Computed values

hexagonal MgAgC₂ in No. 187, at 6 GPa by DFT (LDA) => average DOS within approximately ±0.2 eV of the Fermi level 0.279 states/eV per atom, average Fermi velocity 8.080 10⁵ m/s
Zr₂InC MAX phase, biaxial ε∥ = +1%, (0001) plane by rSCAN (remark: doubtful: the average over energy may be far from the value at the Fermi level itself, and can even change the other way) => average DOS within approximately ±0.2 eV of the Fermi level 0.270 states/eV per atom
C49 titanium disilicide, (001) in-plane biaxial strain of +1.5%, no out-of-plane cell relaxation by DFT-PBE (remark: doubtful: the average over energy may be far from the value at the Fermi level itself, and can even change the other way) => average DOS within approximately ±0.2 eV of the Fermi level 0.272 states/eV per atom
trigonal Ga₃AsBi₂ in No. 156 by RPBE => average DOS within approximately ±0.2 eV of the Fermi level 0.105 states/eV per atom
hexagonal ZrSSe in No. 187 by optB88-vdW (remark: doubtful) => average DOS within approximately ±0.2 eV of the Fermi level 0.189 states/eV per atom
TaSnS₄, 2D slab, +2.4% in-plane biaxial strain by DFT-r2SCAN => average DOS within approximately ±0.2 eV of the Fermi level 0.381 states/eV per atom
monoclinic CrPtS₄ in No. 10, +1.5% uniaxial strain parallel to [001] by rev-vdW-DF2 => average DOS within approximately ±0.2 eV of the Fermi level 0.428 states/eV per atom, degree of spin polarisation around EF 43.29 %, largest on-site spin moment 2.497 μ_B, E(ε) − E(0) 1.225 meV/atom, tension-positive uniaxial stress 1.574 GPa
trigonal CrFeCN in No. 156, biaxial ε∥ = -1.6%, (0001) plane by DFT-PBE => average DOS within approximately ±0.2 eV of the Fermi level 0.644 states/eV per atom, average Fermi velocity 2.326 10⁵ m/s, degree of spin polarisation around EF -28.19 %, largest on-site spin moment 1.073 μ_B, E(ε) − E(0) 4.634 meV/atom, direction-averaged in-plane stress σip (positive for tension) -3.329 GPa